Pd8InGa2 (Immm) / HSE06 / density of electronic states g(E) within roughly 0.4 eV on either side of the Fermi level: 0.256 states/eV per atom
WMn2Ba3O9 (P-3m1, no. 164), neutral interstitial lithium atom (Li(i)), 30-atom host supercell / SCAN0 / net μ_spin per cell: 17 μB / maximum local spin moment: 4.227 μB
tetragonal TiSnO3, substitutional antimony impurity at the tin site (Sb(Sn)), 1/8 substitution / r2SCAN / maximum local spin moment: 0.105 μB
(110)-oriented RuCrNbTa surface (P4mm, no. 99), 10.9 Å thin film / HSE06 (remark: doubtful: the cells may be in different spin or electronic states, so their differences needn't come from the stated change) / electron work function: 4.59 eV
In6Pd (P4/mmm, no. 123), neutral antisite palladium on the indium sublattice (Pd(In)) (site 3 of 3), 28-atom host supercell / r2SCAN+D3(BJ)-ATM+SOC / density of electronic states g(E) within roughly 0.4 eV on either side of the Fermi level: 0.402 states/eV per atom
VCr3MgS8 (R3m, no. 160) / GW (G0W0 from r2SCAN) / calculated widest DOS gap near the Fermi level E_F: 1.392 eV / calculated energy gap between occupied and unoccupied states: 1.392 eV
CuSbS3 (C2/m) / HSE06 / mass per unit volume: 3.507 g/cc / mean nearest-neighbor separation: 2.347 Å / cell parameter a: 11.42 Å / unit-cell edge length b: 6.696 Å / lattice parameter c: 8.517 Å / angle β between the conventional lattice vectors a and c: 125.0 °
Zr2HfS5Te (P1, no. 1) / r2SCAN+D3(BJ) / mean atomic volume: 24.5 A^3/atom
ZnAgPO4 (I-4, no. 82) / PBEsol (remark: without LO-TO splitting) / highest Γ-point phonon frequency: 993 1/cm
LaSrSi3 (Cmcm, no. 63), neutral silicon monovacancy (V(Si)) (site 2 of 3), 30-atom cell, chemical potentials of the pure elements / HSE06 (remark: doubtful: it includes the strain energy of another functional's geometry) / E_f: -0.11 eV
Mg2CdHgSe4 (P3m1) / PBEsol / Debye temperature derived from elastic moduli: 185.6 K
Ba2Au3Zn4Ge (P-4m2), neutral Zn vacancy (site 2 of 3), 30-atom cell, from the pure elements / r2SCAN+SOC (remark: doubtful: it includes the strain energy of another functional's geometry) / E_f: 0.69 eV
Ni2CoTiSi2 (P2_1/m, no. 11) / PET-OMat-S (machine-learned potential) / mean atomic volume: 12.0 A^3/atom
MoN (P6_3/mmc, no. 194), substitutional chlorine impurity at the nitrogen site (Cl(N)), with 6.25% chlorine / PBEsol / density of electronic states g(E) within roughly 0.4 eV on either side of the Fermi level: 0.469 states/eV per atom
InNO2 (P3_121, no. 152) / PBEsol / C33: 42.36 GPa / C44: 9.85 GPa / ν_VRH: 0.335 / longitudinal wave velocity of the polycrystalline aggregate: 2.764 km/s / v_t (polycrystal): 1.375 km/s / Debye temperature derived from elastic moduli: 187.3 K
anti-post-perovskite V3PN / r2SCAN / mean atomic volume: 11.0 A^3/atom
(110)-oriented CuGdS2 surface (P2_1/c, no. 14), 9.3 Å thin film / r2SCAN / ionization potential (IP): 4.75 eV
Sr2La2CoTe2O12 (R-3) / HSE06 / isotropic shear modulus μ (Hill approximation): 55.31 GPa / VRH-averaged elastic modulus E: 142.1 GPa / C11: 210.1 GPa / C12: 96.20 GPa / C13: 56.78 GPa / C33: 166.8 GPa
CaPd2PAs (I4mm), (100) surface, 8.4 Å film / HSE06 (remark: doubtful: it includes the strain energy of another functional's geometry) / surface formation energy: 0.91 J/m2
ZnHg3CdSe5 (Imm2, no. 44) / HISS / electron effective mass: 0.07 mₑ
Pd7Ca (Fm-3m, no. 225), substitutional cobalt impurity at the palladium site (Co(Pd)) (next to 12 Pd), 1/28 substitution / r2SCAN+rVV10 (remark: doubtful) / electron spin polarization in an energy window around E_F: -22.45 % / net μ_spin per cell: 7.322 μB
(11-20)-oriented Nb3ZrCN3 surface (P3m1, no. 156), 6.1 Å thin film / HSE06 / density of electronic states g(E) within roughly 0.2 eV on either side of the Fermi level: 0.400 states/eV per atom
ZnIr4Fe (P4/mmm, no. 123) / r2SCAN (remark: not the ground state; doubtful) / isotropic shear modulus μ (Hill approximation): 117.5 GPa / VRH-averaged elastic modulus E: 305.6 GPa / C11: 497.9 GPa / C12: 147.0 GPa / C13: 176.0 GPa / C33: 330.8 GPa
Mg4KSb3 (P4/mmm, no. 123), substitutional copper impurity at the magnesium site (Cu(Mg)), 1/16 substitution / PBEsol (remark: doubtful) / net μ_spin per cell: 0.250 μB / maximum local spin moment: 0.038 μB
TiZnBi, (001) film, about 14 Å thick ({001} on the underlying tetragonal axes), with Sn for the outermost Bi / HSE06 / calculated VBM–CBM gap: 0.00 eV
(010)-oriented Ni3Pt3Co surface (Imm2, no. 44), 5.4 Å thin film / PBEsol / mean nearest-neighbor separation: 2.484 Å / slab thickness between the outermost nuclei: 3.733 Å / minimum interatomic distance: 2.367 Å
(001)-oriented CuScCaSe3 surface (P2_1/m, no. 11), 16.9 Å thin film / r2SCAN+D3(BJ) / ionization potential (IP): 5.01 eV
Ag4Au10ZrHf (Cmmm, no. 65) / r2SCAN (remark: doubtful: it includes the strain energy of another functional's geometry) / formation enthalpy: -0.23 eV per atom
Ca4GeTe4Se (I4, no. 79) / PET-OMAD-S (machine-learned potential) / Debye temperature derived from elastic moduli: 246.0 K
(10-10)-oriented Sn2AuSb surface (R-3m, no. 166), 3.6 Å thin film / HSE06 (remark: doubtful: it includes the strain energy of another functional's geometry) / surface formation energy: 0.46 J/m2
(11-20)-oriented Al2InScN4 surface (P3m1, no. 156), 8.3 Å thin film / revTPSS / ionization potential (IP): 4.68 eV
YI3, Hf substituting for Y in a sheet, 1 in 8 / SevenNet-0+D3(BJ) (machine-learned potential) / ΔE_sub: 2.37 eV